Calculated properties

MnFeCo3Ni3 [C2/m], on the lattice of MnFePd3Ni3; r²SCAN; calculated band gap 0.0 eV
TaSnTiSe$_{6}$ [P3m1, trigonal]; BEEF-vdW; calculated band gap 0.0 eV
CrLi$_{2}$Br$_{4}$ [C2/m, monoclinic], +1.6% biaxial strain parallel to (010), zero out-of-plane strain; HSE06; calculated band gap 3.0 eV
Hg$_{4}$BeMgS$_{6}$ [Cm, monoclinic]; r2SCANh; calculated band gap 1.6 eV
GdSH [P$\bar{6}$m2, hexagonal]; LDA (VWN); calculated band gap 0.4 eV
TiCa$_{4}$SiO$_{8}$ [Cmmm, orthorhombic]; r2SCAN+rVV10; calculated band gap 3.2 eV
ScHfCoNi [F-43m], +3.38% shear strain between [001] and [110]; optB86b-vdW; calculated band gap 0.0 eV
ZrHf$_{3}$As$_{4}$O$_{2}$ [Amm2, orthorhombic]; HSE06; calculated band gap 0.0 eV
In$_{4}$Cu$_{2}$Co [R$\bar{3}$m, rhombohedral]; HISS; calculated band gap 0.0 eV
VZrPt2S8 [P3m1], at 0.5 GPa; HSE06+D3(BJ); calculated band gap 0.0 eV
Bi$_{2}$Ge$_{3}$O$_{9}$ [P6$_{3}$/m, hexagonal], (11$\bar{2}$0)-plane biaxial strain: -1.2%; r2SCAN0; calculated band gap 5.5 eV
Ga$_{3}$AlS$_{4}$Cl$_{4}$ [Cm, monoclinic]; LDA; calculated band gap 3.0 eV
RuTaLiSi [F$\bar{4}$3m, cubic]; SG4; calculated band gap 0.5 eV
Co$_{2}$W [C2/m, monoclinic]; HSE06; calculated band gap 0.0 eV
TaNbPt4 [P-3m1]; r²SCAN; calculated band gap 0.0 eV
BiCu$_{2}$LaO$_{2}$Te$_{2}$ [Cm, monoclinic]; HSE06; calculated band gap 1.0 eV
Ni$_{6}$PdIr$_{2}$Pt$_{3}$ [Pmm2, orthorhombic]; HSEsol; calculated band gap 0.0 eV
HfScIr2 [P4/mmm]; HSE06; calculated band gap 0.0 eV
PtCrHf$_{2}$ [P4/mmm, tetragonal]; HSE06; calculated band gap 0.0 eV
SnGeO$_{4}$ [Cmmm, orthorhombic], (100)-plane biaxial strain: -1.2%; r²SCAN; calculated band gap 2.0 eV
Ti5Co6Ni [Immm], +2.25% shear strain between [010] and [100]; PBEsol; calculated band gap 0.0 eV
LiGe$_{2}$P$_{3}$ [Imm2, orthorhombic]; HSE06; calculated band gap 0.9 eV
CaBi2O6 [P-31m], -0.5% biaxial strain in the (10-10) plane; MN15; calculated band gap 4.4 eV
Ti$_{2}$MgN [C2/m, monoclinic]; MS0; calculated band gap 0.0 eV
Be$_{4}$CdS$_{3}$Te$_{2}$ [Imm2, orthorhombic], under +1.12% shear between [001] and [100]; M06-SX; calculated band gap 1.7 eV
ZrS$_{2}$ (zirconium(IV) sulfide) [P6$_{3}$mc, hexagonal]; GW (G0W0 from HSE06); calculated band gap 2.2 eV [experiment: ZrS2 (phase not stated): band gap 1.68 eV (indirect)]
CuMnAl$_{4}$ [P4/mmm, tetragonal], lattice fixed to that of Ti$_{4}$MnCu; LDA; calculated band gap 0.0 eV
Tl$_{4}$CdP$_{4}$Se [R3m, rhombohedral], [1$\bar{1}$00] axis strained uniaxially by +1.2%; optB88-vdW; calculated band gap 0.0 eV
Hg$_{2}$Mg$_{3}$SeTe$_{4}$ [R3m, rhombohedral], (0001)-plane biaxial strain: +2%; r²SCAN; calculated band gap 0.7 eV
Ir$_{2}$SrB$_{2}$ [Fddd, orthorhombic]; vdW-DF3-opt2; calculated band gap 0.0 eV
TaVSiC$_{3}$ [P3m1, trigonal]; optB88-vdW; calculated band gap 0.0 eV
HfZrGa2 [I41md]; HSE06; calculated band gap 0.0 eV